Simulation summary

According to DFT-PBEsol, CsMgCuSe2 [Cmme] has an average volume per atom of 28 Å³ per atom.
At the rev-vdW-DF2 level, WPt3S8 [P-3m1] shows a near-Fermi-level density of states (DOS, window half-width ≈ 0.4 eV) of 0.176 states/eV per atom.
At the PET-MAD-S 1.6+D3(BJ) (machine-learned potential) level, Ga3P2Sb [P-4m2] shows a heat of formation of -0.4 eV per atom.
According to DFT-HSE06, Sc2AlN3 [I4/mmm] (pressure: 4.5 GPa) has an average volume per atom of 10 Å³ per atom.
According to DFT-PBEsol, Sc2GeSe [R-3m] (+3.38% shear strain between [0001] and [1-100]) has a near-Fermi-level density of states (DOS, window half-width ≈ 0.2 eV) of 0.245 states/eV per atom, a mean carrier speed at the Fermi energy of 5.112 10⁵ m/s, a ΔE vs. the undeformed cell of 5.027 meV per atom and a tangential stress of 2.396 GPa.
According to DFT-PBEsol, CdS [R3m] (+2.25% biaxial strain in the (0001) plane) has a softest optical mode frequency at q = 0 (negative if unstable) of 30.73 cm^-1.
According to DFT-PBEsol, Rb2AuH5 [I4mm] has an ε(0) of 6.
According to PET-OMat-S (machine-learned potential), rutile ruthenia (-2.25% (001) biaxial strain) has a softest optical mode frequency at q = 0 (negative if unstable) of 194.8 cm^-1.